Simulation summary

When a (0001) slab of Pb3Ba in R-3m, rhombohedral (14.2 Å film) is calculated with LDA, the vacuum work function is 3.48 eV.
When a (010) slab of NiVGe in P21/m, monoclinic (4.0 Å film) is calculated with PBEsol, the vacuum work function is 4.67 eV.
When a (100) slab of MnWTa2 in Pmma, orthorhombic (8.9 Å film) is calculated with BEEF-vdW, the vacuum work function is 4.84 eV.
We ran PBEsol on the (101) surface of Ti3GaC in P4/mbm (11.8 Å film) and found that its vacuum work function is 3.47 eV.
We ran PBEsol on a (100) slab of SnIr2SrSb in P4/nmm, tetragonal (4.4 Å film) and found that its vacuum work function is 3.70 eV.
When a (101)-oriented film of TiHfSi (about 10 Å thick (on the ordered crystal's own axes)) is calculated with r2SCAN, the vacuum work function is 3.18 eV.
We ran HSE06 on the (100) surface of Ti4Nb2CN5 in C2/m (4.5 Å film) and found that its vacuum work function is 2.93 eV.
When a (110) slab of In4RhSc5 in P4/mmm, tetragonal (8.9 Å film) is calculated with r2SCAN, the vacuum work function is 3.86 eV.